Computed values

Ti-site co-substituted CaTiO₃ perovskite (1 In + 1 Ta, 8-f.u. cell), most stable configuration found, fully relaxed cell, P1 symmetry by r2SCAN+rVV10 (remark: not checked against measurements) -> ECN of Ti 5.8, largest titanium shift from the ideal position 0.12 Å, average bond length at the Ta sites 1.974 Å, shortest nearest-neighbour bond length at Ta sites 1.933 Å, ECN of Ta 6, largest tantalum shift from the ideal position 0.01 Å
rock-salt Al₀.₆₇Sc₀.₃₃N co-doped with 8.33 at.% Zn and 8.33 at.% Ti (cation basis), zero stress, one Al₂₄Sc₁₆Ti₄Zn₄N₄₈ special quasirandom structure (SQS) by r2SCAN+rVV10 -> effective coordination number (ECN) of Ti 5.7, d_mean(Ti), bond length 2.076 Å, effective coordination number (ECN) of N 5.7, d_mean(N), bond length 2.108 Å